[PBEsol] lanthanum oxide fluoride [R-3m], using the YOF cell parameters: electron effective mass m* = 1.30 mₑ
[PBEsol] anatase HfO2 [I41/amd]: calculated density = 8.467 g/cm³, nearest-neighbor distance averaged over all atoms = 2.048 Å, lattice parameter a = 3.973 Å, cell length c = 10.46 Å, avg. NN distance at the Hf site (6 neighbors) = 2.071 Å [experiment: HfO2 (phase not stated): density 10.2 g/cm³]